DFT results

Task: estimate the r2SCAN meta-GGA result for tetragonal tantalum nitride in I41md (ε_biax = +0.8% in the (001) plane).
Answer: elastic strain energy 3.547 meV/atom and mean in-plane normal stress in the tension-positive convention 6.736 GPa

Task: estimate the PET-OMat-S (machine-learned potential) result for tetragonal Ca3MgCu2 in P4/mmm (ε_biax = +0.5% in the (100) plane).
Answer: elastic strain energy 0.194 meV/atom and mean in-plane normal stress in the tension-positive convention 0.244 GPa

Q: What does PET-OMat-S (machine-learned potential) give for trigonal Ba3SrTa2O9 in P-3m1 (ε_biax = +1.2% in the (10-10) plane)?
A: The elastic strain energy is 2.229 meV/atom and the mean in-plane normal stress in the tension-positive convention is 1.811 GPa.

Q: What does PBEsol+D3 give for monoclinic KRbTl2O2 in Cm (-2.4% biaxial (010) strain at constant perpendicular cell length)?
A: The elastic strain energy is 5.203 meV/atom and the mean in-plane normal stress in the tension-positive convention is -1.567 GPa.

Task: estimate the N12 result for trigonal Sn6STe5 in P-3m1 (ε_biax = -4.5% in the (10-10) plane) (remark: doubtful).
Answer: elastic strain energy 25.77 meV/atom

Q: What does DFT (PBEsol) give for CaPd2AsP3 in Imm2 (+2.4% biaxial strain in the (001) plane, other dimensions held)?
A: The elastic strain energy is 15.49 meV/atom and the mean in-plane normal stress in the tension-positive convention is 4.984 GPa.

Task: estimate the PET-MAD-S 1.6 (machine-learned potential) result for NaFeS3 in R-3 (-1% biaxial strain in the (0001) plane) (remark: doubtful: it relaxed to a cell whose proportions differ from the given one's by over 8%).
Answer: elastic strain energy 0.823 meV/atom and mean in-plane normal stress in the tension-positive convention -0.607 GPa

Task: estimate the r2SCAN+D3(BJ) result for rhombohedral Bi2S2Se in R-3m (+0.8% [1-100] uniaxial strain).
Answer: elastic strain energy 0.369 meV/atom and uniaxial stress (+ tensile, − compressive) 0.555 GPa

Task: estimate the GFN1-xTB (tight binding) result for zinc-blende gallium arsenide in F-43m (ε = +3.6% along [111], all other strain components zero).
Answer: elastic strain energy 9.661 meV/atom and uniaxial stress (+ tensile, − compressive) 3.442 GPa

Q: What does DFT (PBEsol) give for delafossite copper aluminum oxide in R-3m (ε_biax = -1% in the (11-20) plane)?
A: The elastic strain energy is 3.297 meV/atom and the mean in-plane normal stress in the tension-positive convention is -5.084 GPa.

Q: What does DFT-LDA give for InBiO4 in Cmmm (-0.75% biaxial strain in the (001) plane)?
A: The elastic strain energy is 1.240 meV/atom and the mean in-plane normal stress in the tension-positive convention is -1.753 GPa.

Task: estimate the r2SCAN meta-GGA result for cubic Fr2AgGaF6 in Fm-3m (ε_biax = +1.5% in the (111) plane).
Answer: elastic strain energy 1.790 meV/atom and mean in-plane normal stress in the tension-positive convention 1.069 GPa

Task: estimate the r2SCAN meta-GGA result for rhombohedral CdGaAsS in R3m (ε_biax = -1% in the (0001) plane).
Answer: elastic strain energy 2.230 meV/atom and mean in-plane normal stress in the tension-positive convention -1.355 GPa

Task: estimate the SevenNet-l3i5+D3(BJ) (machine-learned potential) result for tetragonal BeZnGe2As4 in I-4 (+1% [110] uniaxial strain).
Answer: elastic strain energy 0.488 meV/atom and uniaxial stress (+ tensile, − compressive) 0.741 GPa

Q: What does vdW-DF2 give for monoclinic ScAl3N4 in Pm (ε_biax = +2% in the (100) plane)?
A: The elastic strain energy is 9.521 meV/atom and the mean in-plane normal stress in the tension-positive convention is 6.279 GPa.

Task: estimate the N12 result for Al4P2AsSb in Amm2 (+1.5% biaxial strain in the (001) plane, other dimensions held).
Answer: elastic strain energy 5.352 meV/atom and mean in-plane normal stress in the tension-positive convention 2.445 GPa

Q: What does SG4 give for triclinic Cu4Zn2Si2Se5S3 in P1 (+4.5% [001]/[100] shear strain)?
A: The elastic strain energy is 3.197 meV/atom and the shearing stress is 1.169 GPa.

Q: What does rigid-ion Morse (force field) give for LiNbO3-type ZnSnO3 in R3c (+2% biaxial strain in the (11-20) plane)?
A: The elastic strain energy is 8.900 meV/atom and the mean in-plane normal stress in the tension-positive convention is 6.284 GPa.

Task: estimate the DFT (PBEsol) result for Mg3CdO4 in Pmmm (+1.5% uniaxial strain along [100]).
Answer: elastic strain energy 1.717 meV/atom and uniaxial stress (+ tensile, − compressive) 3.482 GPa

Task: estimate the EAM (force field) result for face-centered cubic gold (-3% [001] uniaxial strain).
Answer: elastic strain energy 1.381 meV/atom and uniaxial stress (+ tensile, − compressive) -0.610 GPa

Q: What does AM05 give for 2H-SiC in P63mc (+2.4% shear strain between [11-20] and [1-100])?
A: The elastic strain energy is 3.648 meV/atom and the shearing stress is 4.714 GPa.

Q: What does r2SCAN+rVV10 give for WMo2STe3Se2 in Cm (-1.5% biaxial strain in the (001) plane)?
A: The elastic strain energy is 6.280 meV/atom and the mean in-plane normal stress in the tension-positive convention is -2.937 GPa.

Q: What does GFN1-xTB (tight binding) give for wurtzite beryllium telluride (ε_biax = -0.75% in the (11-20) plane)?
A: The elastic strain energy is 1.496 meV/atom and the mean in-plane normal stress in the tension-positive convention is -1.521 GPa.

Q: What does BLYP give for trigonal calcium magnesium nitride in P-3m1 (-0.75% [0001] uniaxial strain)?
A: The elastic strain energy is 0.398 meV/atom and the uniaxial stress (+ tensile, − compressive) is -1.121 GPa.

Task: estimate the GFN1-xTB (tight binding) result for Si3Ge2Sn in I-4m2 (-3.6% uniaxial strain along [001], other dimensions held).
Answer: elastic strain energy 11.27 meV/atom and uniaxial stress (+ tensile, − compressive) -4.222 GPa

Q: What does r2SCAN meta-GGA give for ScInS2 in R3m (-2.4% biaxial strain in the (0001) plane)?
A: The elastic strain energy is 9.865 meV/atom and the mean in-plane normal stress in the tension-positive convention is -2.881 GPa.

Q: What does BEEF-vdW give for trigonal MgZn2O3 in P3m1 (ε_biax = +2% in the (0001) plane)?
A: The elastic strain energy is 6.823 meV/atom and the mean in-plane normal stress in the tension-positive convention is 4.626 GPa.

Q: What does vdW-DF3-opt1 give for monoclinic CaPtAs2O8 in C2/m (ε_biax = +2% in the (001) plane)?
A: The elastic strain energy is 3.159 meV/atom and the mean in-plane normal stress in the tension-positive convention is 2.146 GPa.

Task: estimate the DFT-LDA result for rhombohedral InAlP2 in R3m (ε_biax = +1% in the (11-20) plane).
Answer: elastic strain energy 2.190 meV/atom and mean in-plane normal stress in the tension-positive convention 1.555 GPa

Task: estimate the DFT (PBEsol) result for monoclinic Cd2Ge2AsP3 in C2 (-1% [100] uniaxial strain).
Answer: elastic strain energy 0.536 meV/atom and uniaxial stress (+ tensile, − compressive) -0.748 GPa

Q: What does PET-OMat-S (machine-learned potential) give for Co2AlGe2 in P-3m1 (-1% biaxial strain in the (0001) plane)?
A: The elastic strain energy is 2.119 meV/atom and the mean in-plane normal stress in the tension-positive convention is -2.524 GPa.

Q: What does vdW-DF2 give for tetragonal barium disulfide in I4/mcm (ε_biax = +1.5% in the (001) plane)?
A: The elastic strain energy is 3.467 meV/atom and the mean in-plane normal stress in the tension-positive convention is 1.305 GPa.